Simulation summary

Calculations on W2TiMoS8 (Pmm2) with DFT (LDA) (remark: doubtful: it includes the strain energy of another functional's geometry) yield a heat of formation of -1.17 eV atom⁻¹.
Calculations on Mg2AgGaTe3Se (Cm) with DFT (PBEsol) (remark: without LO-TO splitting) yield a highest-frequency Γ mode without LO–TO splitting of 276 1/cm.
With AM05+U, we obtain for AgCoRhF6 (P312) (remark: doubtful) an electron effective mass m* of 3.13 m_0.
With GFN1-xTB (tight binding), we obtain for Nb10Mo (C2/m) (at 6 GPa) a cell volume per atom of 17.9 A^3/atom.
Calculations on SrNiAl2 (Cmcm) with MACE-MPA-0 (machine-learned potential) yield an arithmetic mean of the Voigt and Reuss shear moduli of 37.67 GPa, a Young's modulus E in the Hill approximation of 92.14 GPa, a ν_VRH of 0.223, an aggregate compressional wave velocity V_P of 5.151 km/s, a v_t (polycrystal) of 3.076 km/s and a θ_D from the mean sound velocity of 368.1 K.
With DFT (PBEsol), we obtain for Ga3Al2N2As3 (Cm) a theoretical band gap of 0.00 eV.
Calculations on TiMo3Se2Te6 (P3m1) with DFT (LDA) (remark: doubtful: it includes the strain energy of another functional's geometry) yield a heat of formation of -0.46 eV atom⁻¹.
Calculations on VRu2MoN4 (P-3m1) with DFT (PBEsol) yield a cell volume per atom of 9.4 A^3/atom.
Calculations on Cs2NaLi2Br5 (P1) (-3% uniaxial deformation along [100]) with evGW0@r2SCAN yield a theoretical band gap of 7.16 eV.
Calculations on FePt6Ni (P4/mmm) (+2% biaxial strain in (001), no Poisson relaxation) with SevenNet-l3i5 (machine-learned potential) yield a strain energy per atom of 17.92 meV/atom and a direction-averaged in-plane stress σ_ip (positive for tension) of 9.300 GPa.
With GFN1-xTB (tight binding), we obtain for 1T-niobium diselenide a bulk modulus of 71 GPa. Experiment gives NbSe2 (P63/mmc) a bulk modulus of 41 GPa.
Calculations on Hg3PdGa2Al3 (P-62m) with DFT (PBEsol) yield a calculated density of 9.220 g/cm³, a mean nearest-neighbor separation of 2.698 Å, an a of 7.129 Å, a c-axis length of 3.799 Å and a mean bond length between the Hg site and its 11 nearest neighbours of 3.016 Å.